Calculated properties

Formula	Space group	System	Method	Remark	Result
InGaZnO4 (amorphous, bare surface)	-	C atom (in C3H9Si; bonded to 3 H and Si; one of 3 alike) of reacted SiMe3Cl (split into C3H9Si (on O) and Cl (on Zn)), surface concentration Γ = 0.86 nm⁻²	PBEsol ΔSCF on r2SCAN+rVV10 geometries	its lab check passed, but had no case like this; one small patch, and a learned potential made the glass; other products may be lower	C 1s binding energy (referenced to the vacuum level of the adsorbate-free surface, calibrated to one measured line) 290.19 eV
hydroxylated monoclinic HfO2(-111), with 2.3 terminal OH and 2.3 bridging OH per nm²	-	etch step *Hf + *OH + HF(g) → *Hf-F + H2O(g) (HF turning OH into H2O), 1.31 nm² cell	ωB97M-V//r2SCAN+rVV10	not checked against measurements	pre-reaction adsorption energy, negative for a bound state -0.58 eV; ΔE_rxn (separated reactants → separated products) -0.41 eV; reaction energy from the separated reactants to the separated products, at the best site found -0.53 eV; reaction energy to the adsorbed products, referenced to the separated reactants, excluding desorption -1.57 eV
titanium(III) nitride	Fm-3m	unsupported nanowire of diameter 1.19 nm with its axis along [100], made, modeled as a periodic Ti25N25 cell of 50 atoms	DFT (r2SCAN)	-	mean bond-length relaxation (d_relaxed − d_ideal)/d_ideal from the ideal cut -0.8 %; maximum wire width measured from nucleus to nucleus 11.8 Å
O2* on Si-terminated IrSi(011) (setting with b < a < c)	-	-	r2SCAN+rVV10//rev-vdW-DF2	the same calculation in rev-vdW-DF2 missed its lab check on binding energies; some starts fell apart, so it may be short-lived	harmonic free energy of adsorption at 10 Pa and 200 °C -0.96 eV; harmonic free energy of adsorption at 10 Pa and 300 °C -0.71 eV; harmonic free energy of adsorption at 10 Pa and 400 °C -0.47 eV
clean NiSi(010) (Pnma setting, b the shortest axis)	-	C atom (in C4H10Al; bonded to 2 H, C and Al, and to Ni of the surface) of reacted AlEt3 (split into C4H10Al (on Ni) and C2H5 (on Si)), surface concentration Γ = 0.89 nm⁻²	PBEsol ΔSCF on r2SCAN+rVV10 geometries	its lab check passed, but had no case like this; the thin slab distorts; the surface is metastable, as it has a lower form; other products may be lower	Fermi-referenced C 1s XPS binding energy calibrated to a single measured peak 283.82 eV
free pair of neutral carbon and bismuth atoms	-	lowest state found, head-on (180° c.m. scattering), c.m. energies	scalar-relativistic MP2	not checked against measurements; lacks spin-orbit coupling, which matters here	internuclear separation at closest approach for E = 1 eV 1.581 Å; internuclear separation at closest approach for E = 3 eV 1.506 Å; internuclear separation at closest approach for E = 10 eV 1.359 Å; internuclear separation at closest approach for E = 30 eV 1.168 Å; internuclear separation at closest approach for E = 100 eV 0.913 Å
amorphous InGaZnO_x (In/Ga/Zn molar ratio 1/1/4)	-	Zn atom (bonded to 4 O at 1.95 to 2.09 Å), defect-free, melt-quenched sample 4	HSE06 on r2SCAN geometries	such values missed their lab check; a learned potential made the glass	C_Q(⁶⁷Zn) -19.2 MHz
heavily beryllium-doped GaN (P63mc, 2.78% of the gallium replaced, 1.2×10²¹ dopant atoms/cm³)	-	neutral dopants in a periodic supercell, undoped r2SCAN lattice parameters, without SOC	TASK on r2SCAN geometries	the same calculation in HSE06 missed its lab check	theoretical doped-minus-undoped band gap difference using the host-like band edges 0.010 eV
uncovered (111) face of rhodium	-	surface Rh atom (bonded to 9 Rh, and to N of the adsorbate; 0.1 Å above the adsorbate-free surface's top heavy atom) beside intact adsorbed MeNH2, surface concentration Γ = 1.01 nm⁻²	r2SCAN ΔSCF on r2SCAN+rVV10 geometries	its lab check passed, but had no case like this	Fermi-referenced Rh 3d5/2 XPS binding energy calibrated to a single measured peak 307.20 eV; Rh 3d5/2 binding energy shift relative to the substrate peak -0.02 eV; initial-state component of the Rh 3d5/2 binding energy shift with respect to the substrate line -0.19 eV; final-state (screening) contribution to the Rh 3d5/2 binding energy shift from the substrate line 0.17 eV
Ta(NMe2)5 adsorbed on bare MgO(100)	-	molecularly adsorbed at 0.71 per nm²	RPBE-D3//r2SCAN+rVV10	not checked against measurements	adsorption energy E_ads (negative = exothermic) -1.21 eV
hydroxylated α-Al2O3(0001), with 15.3 bridging OH per nm²	-	Si atom (in C3H9Si; bonded to 3 C, and to O of the surface) of the adsorbed product of the step O-H* + SiMe3Cl → O-SiMe3* + HCl, coverage 0.73 per nm²	HSE06 ΔSCF on r2SCAN+rVV10 geometries	not checked against measurements; the product may have lower forms	Si 2p3/2 core-electron binding energy shift (ΔCEBE) from the Si site with 3 C and one Cl as bonded neighbours in an isolated SiMe3Cl molecule -2.02 eV
the aqueous cleavage of the Si-Si bond of SiH(OH)-SiH2 in the ring SiH(OH)(SiH2)3 (a cluster model of amorphous silicon) by OH⁻	-	3 further explicit waters, etchant at 1 mol/L, associative path	PBE0-D3(BJ)/SMD//B3LYP-D4	this method missed its lab check; the change with temperature is unreliable	log10 of the pseudo-first-order Eyring rate constant per bond in s⁻¹ at 80 °C and 1 mol/L etchant 4.3
gaseous Mo(OSi(OH)3)(CO)2(NO)	-	-	ωB97X-D3(BJ)	-	electric dipole magnitude 3.66 D
α-cristobalite SiO2(101) with 4.9 F per nm²	-	surface F atom (bonded to Si; level with the surface's top heavy atom; one of 4 alike)	HSE06 ΔSCF on r2SCAN+rVV10 geometries	its lab check passed, but had no case like this	F 1s binding energy (referenced to the vacuum level, calibrated to one measured line) 693.31 eV
the CsCl-type IrAl(110) / 4 atomic planes of bcc Ta(110) / CsCl-type IrAl(110) junction	-	listed from the bottom up, matched at 4:6:4 surface cells, strained by up to 3.1%, each crystal's close-packed rows turned from the last one's by 16° then 16°	LAK + Landauer transport	the same calculation in r2SCAN missed its lab check on sharp joins of pure metals; an idealized interface	areal resistance 17.4 fΩ m²; R̄ 83.6 %; Landauer G/A 0.04815 ×10¹⁵ S/m²
clean (110) facet of W	-	reaction MoOF4 → MoF4* + O* at a full inhibitor layer of acetylacetone (enol) (bound by Hacac → C5H7O2* + ½ H2; 2.7 per nm²), less one molecule per cell,, at a gas pressure of 10 Pa, in a 1.48 nm² simulation cell	transition-state theory on r2SCAN+rVV10	not checked against measurements; with estimated vibrations	log10 of the net turnover frequency in s⁻¹ at 250 °C, neglecting competing reactions 4.2; log10 of the net turnover frequency in s⁻¹ at 400 °C, neglecting competing reactions 4.1; log10 of the net turnover frequency in s⁻¹ at 550 °C, neglecting competing reactions 4.0
interstitial C at the asymmetric 40.5° grain boundary (5 -14 3)/(-5 -13 6) (Σ23) in bcc Mo	-	site ranked 52 of 82 from the most stable by a learned potential, 0.66 solute atoms per nm²	PBEsol + Landauer transport	the same calculation in r2SCAN missed its lab check on pure metals' clean boundaries	RA_doped − RA_clean 0.045 fΩ m²; areal resistance 0.936 fΩ m²; mean electron reflection probability for incidence from the (5 -14 3) grain 54.3 %; mean electron reflection probability for incidence from the (-5 -13 6) grain 53.8 %; Landauer G/A 0.5772 ×10¹⁵ S/m²
amorphous Ta50N32O18 with one added Ir atom	-	optimized from starting points in the largest free-volume pockets, avg. over sites	DFT (r2SCAN)	this method missed its lab check; a learned potential made the glass; the glass settled further at some sites; single hops understate the barrier to diffusion	lowest single-hop migration barrier 1.76 eV; solution energy at the transition state of the lowest-barrier hop (bulk Ir reference) 2.41 eV
cuprite (red copper oxide)	-	Zn replacing Cu, lowest formation energy configuration for each q	hybrid DFT (HSE06)	the supercell may bias an open shell's anisotropy; not checked against measurements	lowest principal elastic dipole moment at charge 0 (positive sign: defect expands the lattice) 2.0 eV; intermediate eigenvalue of the elastic dipole tensor in charge state 0 (positive for lattice expansion) 2.7 eV; highest principal component of the elastic dipole tensor, P_max (charge state 0, positive for expansion of the host) 3.2 eV
YNi2B2	C2/c	relaxed using the r2SCAN functional, b the shortest axis and a the longest	HSE06 + Boltzmann transport with a constant relaxation time	the same calculation in r2SCAN missed its lab check on Hall coefficients for a constant mean free path; so anisotropic that a polycrystal's value can lie far from the mean	ordinary ⟨RH⟩ (295 K, B → 0, orientation average) 1.37 ×10⁻¹⁰ m³/C
Cu	Fm-3m	free-standing 1.07 nm thick (100) film, 6 atomic layers, 300 K, current along [001]	RPBE on rescaled r2SCAN geometries	not checked against measurements	ballistic electrical conductance per unit width with a rigid -0.2 eV shift of the Fermi level 13.5 G₀/nm; ballistic electrical conductance per unit width with a rigid -0.1 eV shift of the Fermi level 13.5 G₀/nm; ballistic electrical conductance per unit width with a rigid +0.1 eV shift of the Fermi level 14.2 G₀/nm; ballistic electrical conductance per unit width with a rigid +0.2 eV shift of the Fermi level 14.5 G₀/nm
ZrPdSb	Pnma	after r2SCAN structural relaxation, unit cell with b < a < c	HSE06 + Boltzmann transport with a constant mean free path	the same calculation in r2SCAN missed its lab check	Hall carrier density at 295 K from the absolute value of the average Hall coefficient 0.666 ×10²² cm⁻³; ratio of Hall mobility to mean free path (in nm) at 295 K 3.32 cm2/V·s
dissociative ionization of gaseous Mo(C4H6)(CO) to Mo(C4H6)⁺ + CO + 2e⁻ by electron impact	-	ligand: butadiene	PBE0-D3(BJ)//ωB97X-D3(BJ)	not checked against measurements	thermochemical threshold at 0 K 7.93 eV
(100) 180° DW in polar Pca21-phase Hf0.5Zr0.5O2	-	with the tetragonal pattern reversed and the polar layers in register, cations ordered in planes that alternate along c	DFT-PBEsol	not checked against measurements	wall energy 246.4 mJ/m²; barrier for the whole wall to move one step with oxygen crossing the cation plane 37.0 mJ/m²; ΔP across the wall, with O crossing the cation plane 134.1 μC/cm²